Calculated properties

Compound; Space group; System; Functional; Remark; Result
GaN; P63mc; interstitial Cu at the perfect basal screw dislocation, Burgers vector 1/3⟨11-20⟩, line along ⟨11-20⟩, core structure: shuffle set, in the middle of a six-membered ring, one defect per 12.7 Å of line; r²SCAN; -; "Cu nearest-neighbour distance at the dislocation core (q = +1) 1.81 Å; Loewdin partial charge of the copper atom at the dislocation core, for overall defect charge +1 0.94 e; lowest-energy site to core center distance (q = +1) 1.7 Å; excess Voronoi volume, in the undecorated dislocation core, of the lowest-energy site for defect charge +1 1.7 %"
indium phosphide (InP); F4̄3m, no. 216; Cu_i at the In core of the Lomer edge dislocation, Burgers vector 1/2⟨110⟩, line along ⟨110⟩, glide plane (001), core structure: 5/7 ring, one defect per 16.7 Å of line; r²SCAN; the crystal between the cell's cores is strongly sheared; "Cu nearest-neighbour distance at the dislocation core (q = +1) 2.31 Å; Loewdin partial charge of the copper atom at the dislocation core, for overall defect charge +1 0.80 e; lowest-energy site to core center distance (q = +1) 4.9 Å; excess Voronoi volume, in the undecorated dislocation core, of the lowest-energy site for defect charge +1 -3.8 %"
germanium (Ge); Fd3̄m, no. 227; Cu substituting for Ge at the Lomer dislocation, Burgers vector 1/2⟨110⟩, line along ⟨110⟩, glide plane (001), core structure: 5/7 ring, one defect per 16.1 Å of line; r²SCAN; the crystal between the cell's cores is strongly sheared; "distance between copper and its closest atom in the bulk, charge 0 2.31 Å; q_Löwdin(Cu), bulk, defect charge 0 0.79 e; Hirshfeld moment on the Cu atom in the bulk crystal (q = 0) 0.10 Bohr magnetons; defect-induced volume change upon relaxation in the bulk, charge 0 -4.8 Å³"
silicon (Si); Fd3̄m, no. 227; Cu substituting for Si at the 30° Shockley partial, Burgers vector 1/6⟨112⟩, line along ⟨110⟩, glide plane (111), core structure: glide set, with its core atoms paired along the line, one defect per 15.4 Å of line; r²SCAN; -; "Cu nearest-neighbour distance at the dislocation core (q = -1) 2.30 Å; Loewdin partial charge of the copper atom at the dislocation core, for overall defect charge -1 0.77 e; lowest-energy site to core center distance (q = -1) 2.0 Å; excess Voronoi volume, in the undecorated dislocation core, of the lowest-energy site for defect charge -1 8.2 %"